Calculated properties

DFT-r2SCAN predicts that calcium magnesium silicide (space group P$\bar{6}$2m) has a mean atoms-in-molecules (AIM) basin volume for Ca of 14.7 Å³, a mean atoms-in-molecules (AIM) basin volume for Mg of 8.0 Å³ and a mean atoms-in-molecules (AIM) basin volume for Si of 45.3 Å³.
r²SCAN+U+rVV10 predicts that Tl$_6$MnBr$_8$ (space group Fm$\bar{3}$m) has a mean atoms-in-molecules (AIM) basin volume for Tl of 33.0 Å³, a mean atoms-in-molecules (AIM) basin volume for Mn of 12.7 Å³ and a mean atoms-in-molecules (AIM) basin volume for Br of 37.5 Å³.